{"formula": "reaction MoH2Cp2* → MoH2(Cp)* + (Cp)* on Mo(321)", "xc": "harmonic transition-state theory on rev-vdW-DF2", "remark": "this method missed its lab check on barriers; the saddle has no imaginary mode on a rigid slab; it probably has a faster way to split", "log10 of the rate constant of the forward reaction in s⁻¹ at 200 °C": 12.4, "log10 of the rate constant of the forward reaction in s⁻¹ at 300 °C": 12.5, "log10 of the rate constant of the forward reaction in s⁻¹ at 400 °C": 12.5, "common logarithm of the rate constant of the back reaction in s⁻¹ per site, at 300 °C and unit coverages": -2.1, "log10 of the reaction probability per incident gas molecule at 300 °C": 0.0}
{"formula": "reaction Ru(C6H6)(chd)* → Ru(chd)* + C6H6* on Ru(10-15)", "case": "chd: 1,3-cyclohexadiene", "xc": "harmonic transition-state theory on rev-vdW-DF2", "remark": "this method missed its lab check on barriers; no saddle, as the path falls straight to the products", "log10 of the rate constant of the forward reaction in s⁻¹ at 200 °C": 12.2, "log10 of the rate constant of the forward reaction in s⁻¹ at 300 °C": 12.4, "log10 of the rate constant of the forward reaction in s⁻¹ at 400 °C": 12.5, "common logarithm of the rate constant of the back reaction in s⁻¹ per site, at 300 °C and unit coverages": -4.8, "log10 of the reaction probability per incident gas molecule at 300 °C": 0.0}
{"formula": "reaction MoH(Cp)* → MoH* + (Cp)* on Si-terminated tetragonal MoSi2(112)", "xc": "harmonic transition-state theory on optB88-vdW//rev-vdW-DF2", "remark": "the same calculation in rev-vdW-DF2 missed its lab check on barriers; no saddle, and the path may rise further", "log10 of the rate constant of the forward reaction in s⁻¹ at 200 °C": -3.3, "log10 of the rate constant of the forward reaction in s⁻¹ at 300 °C": -0.4, "log10 of the rate constant of the forward reaction in s⁻¹ at 400 °C": 1.5}
{"formula": "CH₃C(O)O(a) → CH₂C(O)O(a) + H(a) on the Rh(111) facet", "xc": "harmonic transition-state theory on r²SCAN+rVV10//rev-vdW-DF2", "remark": "the same calculation in rev-vdW-DF2 missed its lab check on barriers; the slab's lower magnetic state isn't used", "log10 of the rate constant of the forward reaction in s⁻¹ at 200 °C": 4.1, "log10 of the rate constant of the forward reaction in s⁻¹ at 300 °C": 5.5, "log10 of the rate constant of the forward reaction in s⁻¹ at 400 °C": 6.6, "common logarithm of the rate constant of the back reaction in s⁻¹ per site, at 300 °C and unit coverages": 7.6}
{"formula": "SiCl₃(a) → SiCl₂(a) + Cl(a) on the Co(0001) facet", "xc": "harmonic transition-state theory on rev-vdW-DF2", "remark": "this method missed its lab check on barriers", "log10 of the rate constant of the forward reaction in s⁻¹ at 200 °C": 11.7, "log10 of the rate constant of the forward reaction in s⁻¹ at 300 °C": 11.9, "log10 of the rate constant of the forward reaction in s⁻¹ at 400 °C": 12.0, "common logarithm of the rate constant of the back reaction in s⁻¹ per site, at 300 °C and unit coverages": 6.5}
{"formula": "conversion of surface-bound IrF₆ and BH₂ into surface-bound IrF₅ and BH₂F on Ir(111)", "xc": "harmonic transition-state theory on r²SCAN+rVV10//rev-vdW-DF2", "remark": "the same calculation in rev-vdW-DF2 missed its lab check on barriers; a reactant or product has no intact minimum; further bonds break past the saddle", "log10 of the forward rate constant in site⁻¹ s⁻¹ at 200 °C and unit coverages": 7.0, "log10 of the forward rate constant in site⁻¹ s⁻¹ at 300 °C and unit coverages": 8.0, "log10 of the forward rate constant in site⁻¹ s⁻¹ at 400 °C and unit coverages": 8.7}
{"formula": "WHO₂Cl* + H* → WO₂Cl* + H₂* on W(110)", "xc": "harmonic transition-state theory on r²SCAN+rVV10//rev-vdW-DF2", "remark": "the same calculation in rev-vdW-DF2 missed its lab check on barriers; probably too high; only an estimate, as no saddle converged", "log10 of the forward rate constant in site⁻¹ s⁻¹ at 200 °C and unit coverages": -3.9, "log10 of the forward rate constant in site⁻¹ s⁻¹ at 300 °C and unit coverages": -0.5, "log10 of the forward rate constant in site⁻¹ s⁻¹ at 400 °C and unit coverages": 2.0, "common logarithm of the rate constant of the back reaction in s⁻¹ per site, at 300 °C and unit coverages": 3.5}
{"formula": "surface reaction CH₃NCH_ads → CH₃N_ads + CH_ads on Al₃Ti(110), Al termination", "xc": "harmonic transition-state theory on optB88-vdW//rev-vdW-DF2", "remark": "the same calculation in rev-vdW-DF2 missed its lab check on barriers", "log10 of the rate constant of the forward reaction in s⁻¹ at 200 °C": 8.0, "log10 of the rate constant of the forward reaction in s⁻¹ at 300 °C": 9.0, "log10 of the rate constant of the forward reaction in s⁻¹ at 400 °C": 9.6, "common logarithm of the rate constant of the back reaction in s⁻¹ per site, at 300 °C and unit coverages": -1.1}
{"formula": "surface decomposition of SiHBr* to SiBr* + H* on the Si termination of Mo₃Si(110)", "xc": "harmonic transition-state theory on rev-vdW-DF2", "remark": "this method missed its lab check on barriers", "log10 of the rate constant of the forward reaction in s⁻¹ at 200 °C": 10.9, "log10 of the rate constant of the forward reaction in s⁻¹ at 300 °C": 11.4, "log10 of the rate constant of the forward reaction in s⁻¹ at 400 °C": 11.7}
{"formula": "reaction Ta(N(CH3)2)4(NH)* → Ta(N(CH3)2)4* + NH* on N-terminated ε-TaN(10-11)", "xc": "harmonic transition-state theory on optB88-vdW//rev-vdW-DF2", "remark": "the same calculation in rev-vdW-DF2 missed its lab check on barriers; no saddle was found on the path", "log10 of the rate constant of the forward reaction in s⁻¹ at 200 °C": 8.1, "log10 of the rate constant of the forward reaction in s⁻¹ at 300 °C": 9.0, "log10 of the rate constant of the forward reaction in s⁻¹ at 400 °C": 9.7, "common logarithm of the rate constant of the back reaction in s⁻¹ per site, at 300 °C and unit coverages": 5.8}
{"formula": "CHOH* fragmentation step giving CH* + OH* on a NiSi(111) slab with an Ni/Si mixed termination", "xc": "harmonic transition-state theory on rev-vdW-DF2", "remark": "this method missed its lab check on barriers", "log10 of the rate constant of the forward reaction in s⁻¹ at 200 °C": 12.5, "log10 of the rate constant of the forward reaction in s⁻¹ at 300 °C": 12.6, "log10 of the rate constant of the forward reaction in s⁻¹ at 400 °C": 12.7, "common logarithm of the rate constant of the back reaction in s⁻¹ per site, at 300 °C and unit coverages": -3.5}
{"formula": "SiCl₃N(C(CH₃)(NCH₃))(CH₃)* → SiCl₂N(C(CH₃)(NCH₃))(CH₃)* + Cl* on the Si-terminated IrSi(011) surface (b < a < c)", "xc": "harmonic transition-state theory on rev-vdW-DF2", "remark": "this method missed its lab check on barriers; a lower, chelated state may have been missed; DFT didn't follow the whole path", "log10 of the rate constant of the forward reaction in s⁻¹ at 200 °C": 8.3, "log10 of the rate constant of the forward reaction in s⁻¹ at 300 °C": 9.1, "log10 of the rate constant of the forward reaction in s⁻¹ at 400 °C": 9.6}